Compound; Space group; Case; Theory; Mean distance from Ta to its 8 nearest neighbours [Å]
TaTiW2; Pmma, #51; superlattice with 2/2 periodicity; r²SCAN; 2.782
Ta5Ru; C2/m, #12; -; r²SCAN; 2.824